Computed values

Q: What does PBEsol give for LiNbRhGa (F-43m) (remark: doubtful)?
A: The mean electronic relative permittivity is 25.88 and the long-wavelength refractive index (mean over directions) is 5.087.

Task: estimate the PBEsol result for ordered AlAs0.25Sb0.75 (#25) (remark: doubtful).
Answer: mean electronic relative permittivity 11.55, mean lattice thermal conductivity at 300 K 27.55 W/(m K), mean lattice thermal conductivity at 300 K with a single isotope of each element 27.98 W/(m K) and long-wavelength refractive index (mean over directions) 3.398

Q: What does r2SCAN give for CsCdHgGaSe4 (C2)?
A: The mean electronic relative permittivity is 5.491 and the long-wavelength refractive index (mean over directions) is 2.343.

Q: What does r2SCAN+D4 give for ordered In0.25Ga0.5Al0.25As0.75P0.25 (#8) (remark: doubtful)?
A: The mean electronic relative permittivity is 10.30 and the long-wavelength refractive index (mean over directions) is 3.209.

Q: What does r2SCAN give for ordered Mg0.5Cd0.5SiSb1.5P0.5 (#1) (remark: doubtful)?
A: The mean electronic relative permittivity is 11.92 and the long-wavelength refractive index (mean over directions) is 3.453.

Q: What does PBEsol give for ScAlF6 (Fm-3m)?
A: The mean electronic relative permittivity is 2.100, the long-wavelength refractive index (mean over directions) is 1.449 and the birefringence (extraordinary less ordinary index) is 0.000.

Q: What does r2SCAN+D4 give for Mg4SeTe3 (I-42m) (+0.8% biaxial strain in the (001) plane)?
A: The mean electronic relative permittivity is 4.827, the long-wavelength refractive index (mean over directions) is 2.197 and the birefringence (extraordinary less ordinary index) is -0.003.

Q: What does SG4 give for In2B3N5 (#119) (external pressure of 2 GPa) (remark: doubtful)?
A: The mean electronic relative permittivity is 8.647 and the long-wavelength refractive index (mean over directions) is 2.941.

Task: estimate the r2SCAN result for FrAt (Pm-3m).
Answer: mean electronic relative permittivity 3.505, long-wavelength refractive index (mean over directions) 1.872 and birefringence (extraordinary less ordinary index) 0.000

When C (Fd-3m) is measured, the electronic permittivity is 5.76 (diamond) and the refractive index is 2.417 (diamond, white light). When C (graphite, P63/mmc) is measured, the size of the birefringence is 0.5 (single crystal).
Task: estimate the N12 result for C (#227).
Answer: mean electronic relative permittivity 6.494, long-wavelength refractive index (mean over directions) 2.548 and birefringence (extraordinary less ordinary index) 0.000

Task: estimate the PBEsol+U result for ZnCaSi2N4 (#82).
Answer: mean electronic relative permittivity 5.311, long-wavelength refractive index (mean over directions) 2.304 and birefringence (extraordinary less ordinary index) -0.037

Task: estimate the r2SCAN result for ordered Sc0.4In0.2Ga0.4N (#12).
Answer: mean electronic relative permittivity 8.179 and long-wavelength refractive index (mean over directions) 2.860

Q: What does r2SCAN give for ordered AgI0.5Cl0.5 (#123)?
A: The mean electronic relative permittivity is 5.417 and the long-wavelength refractive index (mean over directions) is 2.328.

Q: What does PBEsol give for GaCd2NaO4 (#121) (remark: doubtful)?
A: The mean electronic relative permittivity is 4.666 and the long-wavelength refractive index (mean over directions) is 2.160.

Task: estimate the PBEsol result for AlZn2SbSO5 (P1) (remark: doubtful).
Answer: mean electronic relative permittivity 5.479 and long-wavelength refractive index (mean over directions) 2.341

Q: What does r2SCAN give for SnCa2S3 (#71)?
A: The mean electronic relative permittivity is 7.923 and the long-wavelength refractive index (mean over directions) is 2.815.